Cd3SSe2 (Cm), -1% uniaxial strain along [001] / r²SCAN / reciprocal of the direction-averaged inverse hole effective mass 0.334 m0 / E_strain 0.578 meV atom⁻¹ / uniaxial normal stress (compression negative) -0.577 GPa
Sc2TiN2O2 (P-6m2, #187) / LAK / calculated band gap Eg 0.81 eV
TaNbC (P3m1, #156) / revTPSS / electronic DOS in a window of about ±0.2 eV centered on the Fermi energy 0.283 states/eV per atom / average electron speed at the Fermi level 3.480 10⁵ m/s
SrLa2Cu2O6 (I4/mmm, #139) / GGA-PBE / volume per atom 13.8 Å3/atom
Co3PdB2 (Fmm2), -1.5% uniaxial strain along [001] / PET-OMat-S (machine-learned potential) / volume per atom 9.5 Å3/atom
IrHf2TaO8 (Cmm2, #35) / HSE06@PBE / calculated min. direct gap 2.621 eV
Cr2Cl5 (C2/c) / r²SCAN (remark: doubtful) / reciprocal of the direction-averaged inverse hole effective mass 2.315 m0
CoCuTe4 (P2_1/c, #14) / r²SCAN / electronic DOS in a window of about ±0.4 eV centered on the Fermi energy 0.351 states/eV per atom
In5GaN5Sb (P3m1, #156) / PET-MAD-S 1.6 (machine-learned potential) / lowest ω_opt(Γ) (< 0 if imaginary) 17.82 cm⁻¹
Ir4Ni4Ge3Si5 (Pm, #6) / MACE-MPA-0 (machine-learned potential) / K0 167 GPa
Ba2CaTi3O9 (Amm2, #38) / GGA-PBE / calculated min. direct gap 2.735 eV
Fe9CoPtPd (Pm, #6), +1.6% [001] uniaxial strain / GGA-PBEsol (remark: doubtful) / electronic DOS in a window of about ±0.4 eV centered on the Fermi energy 0.848 states/eV per atom